Computed values

PBE0 predicts that monoclinic Ag$_{2}$HgGeTe$_{2}$S$_{2}$ [C2] (remark: doubtful: it includes the strain energy of another functional's geometry) has an energy of mixing from Ag2HgGeTe4 and Ag2HgGeS4 in the I-4 structure of 27.80 meV/atom.